{"compound": "HF adsorbed on clean Ge(100)-p(2×2) with tilted dimers, 4.7 molecules nm⁻²", "system": "1.28 nm² supercell", "method": "r2SCAN+rVV10", "remark": "a rebuilt layer, which a real surface needn't reach; this method missed its lab check on level shifts", "valence band maximum of the slab relative to vacuum [eV]": -5.55, "conduction band edge position of the slab vs. vacuum [eV]": -4.05}